DFT results

Q: What does PBEsol give for the (100) tetragonal Sc2HfGe2 surface (No. 127) (3.6 Å thick)?
A: The specific surface energy is 1.98 J m-2.

Task: estimate the LDA result for the (100) orthorhombic ordered Ni2Ge0.5Si0.5 surface (No. 31) (5.6 Å thick) (remark: doubtful: it includes the strain energy of another functional's geometry).
Answer: specific surface energy 2.39 J m-2

Q: What does HISS give for the (010) monoclinic MgSn5Te6 surface (No. 12) (13.2 Å thick) (remark: doubtful: it includes the strain energy of another functional's geometry)?
A: The specific surface energy is 0.22 J m-2.

Q: What does PET-OMat-S (machine-learned potential) give for the (110) cubic TiRuRhZn surface (No. 216) (4.3 Å thick)?
A: The specific surface energy is 1.89 J m-2.

Task: estimate the LDA result for the (110) surface of Zr5Ru4Ni (P4/mmm) (9.1 Å film) (remark: doubtful: it includes the strain energy of another functional's geometry).
Answer: specific surface energy 2.37 J m-2

Task: estimate the LDA result for the (11-20) hexagonal BaCuSi surface (No. 187) (12.3 Å thick) (remark: doubtful: it includes the strain energy of another functional's geometry).
Answer: specific surface energy 0.91 J m-2

Q: What does PET-OMat-S (machine-learned potential) give for the (100) tetragonal Pb2FeTaO6 surface (No. 87) (8.4 Å thick) (remark: not the ground state)?
A: The specific surface energy is 0.88 J m-2.

Q: What does r2SCAN give for the (010) monoclinic In2HfSiO7 surface (No. 8) (4.4 Å thick)?
A: The specific surface energy is 1.28 J m-2.